Crystal & System & Functional & Remark & Energy change from the bare film (per pair of charges put on the faces, taking up H2O, negative if favorable) [eV] \\
\hline
a free-standing (111) film of 5 cation layers cut from polar orthorhombic (Pca21) ZrO2 & polar axis c, at -3% biaxial strain, with 1 × (OH⁻ added on the positive face and H⁺ added on the negative face) per 43 Å² cell & PBEsol on r²SCAN+rVV10 geometries & not checked against measurements; rough, as the bare film leaves this phase & -1.175 \\